Computed values

When rock-salt InTe(001) (film thickness 18.5 Å) is calculated with PBEsol (remark: doubtful), the surface energy γ is 0.31 J/m².
We ran LDA on the (11-20) surface of SiC in R-3m (4.6 Å film) (remark: doubtful: it includes the strain energy of another functional's geometry) and found that its surface energy γ is 2.50 J/m². When SiC (phase not stated) is measured, the mean surface energy is 2.8 J/m² (ceramic).
When hexagonal WSi2(0001) (film thickness 6.6 Å) is calculated with r²SCAN, the surface energy γ is 2.09 J/m².
We ran r²SCAN on TaAlO4(001) in C2/m (film thickness 18.6 Å) (remark: doubtful: it includes the strain energy of another functional's geometry) and found that its surface energy γ is 0.99 J/m².
When the (110) surface of Rb2NiF6 in Fm-3m (11.9 Å film) is calculated with PBEsol, the surface energy γ is 0.18 J/m².
When the (10-11) surface of Rb2O in R-3m (18.2 Å film) is calculated with PBEsol (remark: doubtful: it includes the strain energy of another functional's geometry), the surface energy γ is 0.20 J/m².
When ordered Cd0.5Hg0.5S(11-20) in P3m1 (film thickness 6.3 Å) is calculated with PBE+D3(BJ), the surface energy γ is 0.48 J/m².
We ran r²SCAN on FeTiB2(100) in Pmn2_1 (film thickness 7.5 Å) (remark: not the ground state; doubtful: it includes the strain energy of another functional's geometry) and found that its surface energy γ is 3.37 J/m².
We ran PBEsol on Cu3Ni2Co(110) in Pmmm (film thickness 4.1 Å) (remark: doubtful: it includes the strain energy of another functional's geometry) and found that its surface energy γ is 2.35 J/m².
We ran MACE-MPA-0 (machine-learned potential) on the (001) surface of Co in Fm-3m (12.1 Å film) and found that its surface energy γ is 2.61 J/m². In experiments on Co (Fm-3m), the mean surface energy is 2.282 J/m² (high temperature, near melting point).
When MoPt2-type Pt2V(001) (film thickness 8.4 Å) is calculated with PBEsol (remark: doubtful: it includes the strain energy of another functional's geometry), the surface energy γ is 2.66 J/m².
We ran PET-OMat-S (machine-learned potential) on Rh2O3(II)-type In2O3(100) (film thickness 15.9 Å) and found that its surface energy γ is 1.00 J/m².
We ran PBE on CaSrSi(010) in Pnma (film thickness 4.9 Å) (remark: doubtful: it includes the strain energy of another functional's geometry) and found that its surface energy γ is 0.70 J/m².
We ran PW91 on the (110) surface of HfTiSi4 in F222 (8.5 Å film) (remark: doubtful: it includes the strain energy of another functional's geometry) and found that its surface energy γ is 2.04 J/m².
We ran PBEsol+D3 on α-Ga2O3(0001) (film thickness 9.0 Å) (remark: doubtful: it includes the strain energy of another functional's geometry) and found that its surface energy γ is 1.73 J/m².
We ran r²SCAN on the (110) surface of NiSi2 in Fm-3m (9.6 Å film) (remark: doubtful: it includes the strain energy of another functional's geometry) and found that its surface energy γ is 1.32 J/m².
When hexagonal CrSi2(0001) (film thickness 8.5 Å) is calculated with PBEsol (remark: doubtful: it includes the strain energy of another functional's geometry), the surface energy γ is 2.15 J/m².
We ran PBEsol on the (010) surface of alpha-PbF2 in Pnma (5.8 Å film) and found that its surface energy γ is 0.34 J/m².
When the (11-20) surface of δ′-NbN in P63/mmc (4.5 Å film) is calculated with vdW-DF-cx (remark: doubtful: it includes the strain energy of another functional's geometry), the surface energy γ is 3.13 J/m².
When the (010) surface of TaNbAsP in Imm2 (8.5 Å film) is calculated with PET-OMat-S (machine-learned potential), the surface energy γ is 2.42 J/m².
When MoHfN2(11-20) in P-6m2 (film thickness 5.9 Å) is calculated with PBEsol, the surface energy γ is 2.47 J/m².
We ran PET-MAD-S 1.6 (machine-learned potential) on rock-salt TaC(001) in Fm-3m (film thickness 4.5 Å) and found that its surface energy γ is 1.85 J/m². Experiment gives TaC (phase not stated) a mean surface energy of 1.29 J/m² (1373 K).
We ran SCC-DFTB (tight binding) on Ag(100) in C2/m (film thickness 8.8 Å) and found that its surface energy γ is 1.24 J/m². When Ag (Fm-3m) is measured, the mean surface energy is 1.14 J/m².
We ran r²SCAN on face-centered cubic Ti(001) (film thickness 8.1 Å) (remark: doubtful: it includes the strain energy of another functional's geometry) and found that its surface energy γ is 1.71 J/m². Experiment gives Ti (P63/mmc) a mean surface energy of 1.7 J/m².